Simulation summary

crystal  space group  system  functional  remark  result
hexagonal lutetium sesquioxide(10-11) slab  -  film 10.9 angstroms in thickness  revPBE+D3  -  ionization energy 1.51 eV
Al<sub>2</sub>B<sub>2</sub>As<sub>3</sub>Sb  No. 8  -  PBEsol  doubtful  isotropic shear modulus μ (Hill approximation) 28.95 GPa; E<sub>Hill</sub> 75.39 GPa; Poisson's ratio (Voigt–Reuss–Hill average) 0.302; hardness (Vickers, empirical estimate) 4.371 GPa; polycrystalline longitudinal sound velocity 4.712 km/s; aggregate shear-wave velocity V<sub>S</sub> 2.509 km/s
BiSbSTe<sub>2</sub>  No. 160  2D slab, thickness of 2 layers  LDA  -  energy of cleavage 0.45 J/m2
PbHgTe<sub>2</sub>  No. 160  2D slab, thickness of 2 layers  r²SCAN+D3(BJ)  doubtful  ionization energy 5.32 eV